MgNi6Si6 (P6/mmm), r2SCAN structure; LAK + Boltzmann transport with a constant mean free path (remark: the same calculation in r2SCAN missed its lab check; a component's sign depends on the scattering that is assumed; so anisotropic that a polycrystal's value can lie far from the mean); ordinary Hall coefficient R0 at 295 K in a weak field parallel to a (negative for electron-like carriers) -1.81 ×10⁻¹⁰ m³/C; normal Hall coefficient at 295 K in a weak magnetic field parallel to c (negative for n-type conduction) -4.74 ×10⁻¹⁰ m³/C; direction-averaged ordinary low-field Hall coefficient RH at 295 K (negative for electrons) -2.78 ×10⁻¹⁰ m³/C